First-principles data

compound & space group & functional & formation energy [eV/atom] & measured \\
\hline
manganese sesquioxide & C2/c, No. 15 & r2SCAN+U & -2.0 & Mn2O3 (cubic, Ia-3): formation enthalpy -959 kJ/mol \\
MnFe8P & P6_3/mmc, No. 194 & r2SCAN & -0.1 & - \\
CaAl9Sn5 & P3 & r2SCAN & 0.0 & - \\
TlCaF5 & C2/c, No. 15 & r2SCAN+rVV10 & -2.9 & - \\
VCu3P2 & C2/m, No. 12 & r2SCAN+rVV10 & -0.3 & - \\
Al10Si15O44 & P1, No. 1 & HSE06 & -2.9 & - \\
silver thiogallate & R-3m, No. 166 & PBEsol & -0.4 & AgGaS2 (I-42d): formation enthalpy -302.8 kJ/mol (298 K, EMF) \\
SrFeAsO & Imm2, No. 44 & r2SCAN & -1.6 & - \\
TbInSb2 & P3m1, No. 156 & r2SCAN+rVV10 & -0.8 & - \\
FeVS2Cl2 & Cc, No. 9 & r2SCAN+D4 & -1.1 & - \\
MgSe & Fm-3m & r2SCAN & -1.3 & MgSe (phase not stated): formation enthalpy -65.2 kcal/mol, or -1.41 eV/atom (298 K) \\
LiMg2Si4N7 & P2_1, No. 4 & HSE06 & -1.2 & - \\
YZnGaO4 & Cm, No. 8 & r2SCAN & -2.6 & - \\
TiSnO4 & P-421m & r2SCAN+rVV10 & -2.6 & - \\
SrCrCoPdP3 & Pnma, No. 62 & r2SCAN & -0.7 & - \\
Pt2TeSe4 & Pm, No. 6 & r2SCAN+rVV10 & -0.4 & - \\